Calculated properties

Within HSE06 ΔSCF on r2SCAN+rVV10 geometries, a C atom (in CH4, which has no bond to the surface; bonded to 4 H) of reacted AlHMe2 (split into CH3Al (on F) and CH4 (with no bond to the surface)) on fluorinated monoclinic HfO2(-111), with 18.3 F per nm² (coverage 0.76 per nm²) (remark: its lab check passed, but had no case like this; the surface is metastable, as it has a lower form; other products may be lower) is found to have an E<sub>B</sub>(C 1s) (adsorbate-free surface E<sub>vac</sub> = 0, calibrated to one experimental line) of 290.79 eV.
Within HISS, near-interfacial O_i defect in an a-SiO<sub>2</sub>/a-InGaZnO<sub>4</sub> stack (a-InGaZnO<sub>4</sub>, distance to interface 1: 4.7 Å, bonded neighbors at q = +2: 1 In, 1 O, 1 Zn, at q = -2: 1 Ga, 1 In, 1 Zn) (remark: one site in one model; not converged with the cell's size; its depth differs with its charge; the same calculation in HSE06 missed its lab check) is found to have a defect level (+2/+1) above E<sub>V</sub> of a-InGaZnO<sub>4</sub> of 1.70 eV and a defect level (+1/0) above E<sub>V</sub> of a-InGaZnO<sub>4</sub> of 1.65 eV.
Within HSE06-D3(BJ)//r2SCAN+rVV10, a neutral Sn atom on Al's site in bare AlAs(110) (surface cell area 1.36 nm²) (remark: r2SCAN+rVV10 missed its lab check; its electronic state is in doubt) is found to have an E<sub>seg</sub> (layer 6 → top layer), negative if favorable of -1.14 eV, a subsurface segregation energy from layer 6 to layer 2, negative if favored of -0.41 eV, a segregation energy from the sixth atomic layer to the third atomic layer, negative if favourable of -0.33 eV and a ΔE<sub>seg</sub> (L6 → L4), <0 favourable of -0.25 eV.
Within r2SCAN molecular dynamics, the recoil ejection of H from the surface of H-Ge(100)(2×1) with one Ge-H bond on each dimer atom (single trajectory, 3.262 eV given to the H on top of the slab (1 H-Ge bond to the surface), directed 25° off the outward normal along a random unobstructed azimuth, 1.28 nm² lateral cell, 0 K) is found to have a m(H) within the atomic spheres at t = 2.73 fs of 0.00 Bohr magnetons, a m(H) within the atomic spheres at t = 6.02 fs of 0.25 Bohr magnetons and a m(H) within the atomic spheres at t = 12.08 fs of 0.34 Bohr magnetons.
Pt on Ge's site in rutile GeO2 [P42/mnm] (charge +1, spin 1/2, about D2h symmetry, nucleus: O with 3 Ge at 1.88 to 1.90 Å, 3.92 Å from the atom with the most spin, mean of 8 alike) was studied in DD-PBE0 on HSE06 geometries, where its Fermi contact hyperfine coupling a<sub>iso</sub> of ¹⁷O equals -0.53 MHz, its ¹⁷O dipolar hyperfine coupling T (A∥ = a<sub>iso</sub> + 2T) equals -1.26 MHz, its ¹⁷O NQCC equals 7.95 MHz and its net spin within the atom's Voronoi cell equals 0.006 electrons.
Within PBE0-D3(BJ)//ωB97X-D3(BJ), the post-reaction complex for the gas-phase ligand metathesis VCl<sub>4</sub> + Al(C<sub>2</sub>H<sub>5</sub>)<sub>3</sub> → V(C<sub>2</sub>H<sub>5</sub>)Cl<sub>3</sub> + Al(C<sub>2</sub>H<sub>5</sub>)<sub>2</sub>Cl (multiplicity = 2) (remark: not checked against measurements) is found to have a ΔH_298 with respect to the isolated reactants of -153.3 kJ/mol.
Within r2SCAN ΔSCF on HSE06 geometries, an O atom (bonded to 1 H at 1.04 Å and 2 Si at 1.74 to 1.79 Å; bonded to the added H; 0.4 Å into the amorphous SiO2 from the interface) at interstitial H (charge +1; 1.3 Å into the amorphous SiO2 from the interface) in a stack of SiO2 on 4H-SiC(1-100) (remark: atoms' shifts narrowly missed their lab check; one small model of the interface) is found to have a ΔE<sub>B</sub>(O 1s) referenced to the average line position inside the a-SiO<sub>2</sub> layer without the defect of 2.20 eV.
Within r2SCAN+rVV10, the band of the antisymmetric Si-N stretch of NH bonded to two Si (one mode per cell) at the reacting site before the step Ru(chd)(CO)3 → Ru(chd)(CO)2* + CO (chd = 1,3-cyclohexadiene) on (0001)-oriented β-Si<sub>3</sub>N<sub>4</sub> with 6.0 NH<sub>2</sub> and 6.0 NH surface species per nm² (1.5 nm² supercell) (remark: not checked against measurements; less sure, as it couples to atoms that were held) is found to have an IR intensity per cell with the field normal to the surface of 3.3 km/mol.